- Si2CGe (space group Pmn21), +1.5% biaxial strain in the (001) plane, other dimensions held: GFN1-xTB (tight binding) (remark: doubtful: it relaxed to a cell whose proportions differ from the given one's by over 8%) DOS within ~0.2 eV of E$_{F}$ 0.055 states/eV per atom, total energy per atom referenced to zero strain 6.585 meV atom⁻¹, average in-plane stress (tensile positive) 4.236 GPa